First-principles data

formula & case & functional & remark & bulk-to-segregation-site energy difference for the solute, substitutional in bulk CuAl$_2$ as reference (negative = exothermic segregation) [eV] \\
\hline
Cu on the Al sublattice at the metastable structure of the Σ5 (310)[001] symmetric tilt boundary in θ-CuAl$_2$ & substituting on the most open Al site, one antisite atom per 0.91 nm² & DFT (r2SCAN) & not checked against measurements & -0.02 \\